{"compound": "ZrTaZn6", "space_group": "P4/mmm, no. 123", "method": "r2SCAN meta-GGA", "electrons per atom (filled shells, Zr 4d)": 4.0, "band centre from the Fermi level (filled shells, Zr 4d) [eV]": -1.56, "electrons per atom (filled shells, Ta 5d)": 5.1, "band centre from the Fermi level (filled shells, Ta 5d) [eV]": -1.70, "electrons per atom (filled shells, Zn 3d)": 9.9, "band centre from the Fermi level (filled shells, Zn 3d) [eV]": -7.09}
{"compound": "Sn4AsTeSe2", "space_group": "P2/m, no. 10", "method": "r²SCAN+rVV10", "unscreened plasma energy of free electrons [eV]": 4.19, "least unscreened plasma energy over polarisations [eV]": 3.86, "lowest plasmon [eV]": 15.47, "plasmonic quality −ε1/ε2 at 633 nm": 0.18, "sunlight absorbed by an opaque piece [%]": 36, "daylight through a 10 nm film [%]": 9}
{"compound": "ScNiSi", "space_group": "Pnma, no. 62", "method": "r2SCAN meta-GGA", "shear modulus [GPa]": 78.5, "Young's modulus [GPa]": 199, "Poisson ratio": 0.27, "density [g/cm³]": 4.95, "hydrostatic bulk modulus [GPa]": 142, "universal anisotropy index": 0.24}
{"compound": "Ho5Ge3C", "space_group": "P63/mcm", "method": "r2SCAN meta-GGA", "volume [Å³/atom]": 22}
{"compound": "BiZnF5", "space_group": "C2/c, no. 15", "method": "r2SCAN meta-GGA", "mean electron effective mass [m_e]": 0.69}
{"compound": "Sc4IrAu3", "space_group": "P4/mmm, no. 123", "system": "193Ir Mössbauer resonance", "method": "r2SCAN meta-GGA", "isomer shift against Ir metal (Ir) [mm/s]": 1.38}
{"compound": "Y5Ru4Ga", "space_group": "P4/mmm", "method": "r2SCAN meta-GGA", "nearest neighbours (Y–Ru) [Å]": 2.90, "nearest neighbours (Y–Ga) [Å]": 3.08}
{"compound": "K3Pu2ZrS6", "space_group": "C2/m, no. 12", "method": "r²SCAN+rVV10", "field gradient Vzz (Zr) [×10²¹ V/m²]": 0.97, "field gradient's asymmetry (Zr)": 0.27, "quadrupole coupling size (Zr) [MHz]": 4.14, "highest NQR line (Zr) [MHz]": 1.23}